First-principles data

Task: estimate the derived from Berry phases under strain for piezoelectricity (r²SCAN+U, with HSE06's ε∞) result for CrMg3Li6Ge2O12 [Pm].
Answer: clamped-film sensing figure of merit 15.8 GV/m